Simulation summary

## tetragonal tantalum phosphide [#109]
DFT-LDA results
reflectance (589 nm): 46.98 %
real refractive index (589 nm): 4.108
Im(ñ) at 589 nm: 2.213
real refractive index (193 nm): 2.464
Im(ñ) at 193 nm: 2.593

## RuAl2 [I4/mmm], +2% uniaxial strain along [110]
WC results
reflectance (589 nm): 44.70 %
real refractive index (589 nm): 4.858
Im(ñ) at 589 nm: 0.905
real refractive index (193 nm): 2.120
Im(ñ) at 193 nm: 2.964

## Ti4VC2N3 [R3m]
revTPSS results
reflectance (589 nm): 41.85 %
real refractive index (589 nm): 2.150
Im(ñ) at 589 nm: 2.206
real refractive index (193 nm): 2.041
Im(ñ) at 193 nm: 2.194

## Mo2N [I41/amd], +2.4% uniaxial strain along [110]
r2SCAN meta-GGA results
reflectance (589 nm): 57.44 %
real refractive index (589 nm): 4.280
real refractive index (193 nm): 1.561

## orthorhombic titanium monoselenide [#62], (001) plane strained biaxially by -3.6%
GAM results
reflectance (589 nm): 47.46 %
real refractive index (589 nm): 2.909
Im(ñ) at 589 nm: 2.621
real refractive index (193 nm): 1.630
Im(ñ) at 193 nm: 2.444

## monoclinic Zr3Pt2Si4 [#12], (010) plane strained biaxially by +0.75%
DFT (PBEsol) results
reflectance (589 nm): 53.09 %
real refractive index (589 nm): 3.388
Im(ñ) at 589 nm: 3.104
real refractive index (193 nm): 2.002
Im(ñ) at 193 nm: 2.430

## cubic Hf3Sn [#221]
DFT (PBEsol) results
remark: doubtful: two programs disagree under PBEsol
reflectance (589 nm): 52.06 %
Im(ñ) at 589 nm: 2.955
real refractive index (193 nm): 1.719

## RbKAg2Cl6 [P-1]
DFT (PBEsol) results
reflectance (589 nm): 8.369 %
real refractive index (589 nm): 1.475
Im(ñ) at 589 nm: 0.560
real refractive index (193 nm): 2.057
Im(ñ) at 193 nm: 0.426

## orthorhombic ZrTa2Ti3Ge2Si [#38]
optB86b-vdW results
reflectance (589 nm): 58.85 %
real refractive index (589 nm): 2.753
Im(ñ) at 589 nm: 3.561
real refractive index (193 nm): 2.023
Im(ñ) at 193 nm: 2.333

## tetragonal Ti5Ir4Al [#123]
r2SCAN meta-GGA results
reflectance (589 nm): 44.84 %
real refractive index (589 nm): 3.627
Im(ñ) at 589 nm: 2.211
real refractive index (193 nm): 1.346
Im(ñ) at 193 nm: 2.388

## tetragonal Nb3W4Mo [#123], -3% uniaxial deformation along [110]
r2SCAN meta-GGA results
reflectance (589 nm): 57.36 %
real refractive index (193 nm): 1.151
Im(ñ) at 193 nm: 3.417

## trigonal HfMn3Ga8 [#156]
DFT (PBEsol) results
reflectance (589 nm): 59.92 %
real refractive index (589 nm): 3.336
Im(ñ) at 589 nm: 3.807
real refractive index (193 nm): 0.757
Im(ñ) at 193 nm: 2.696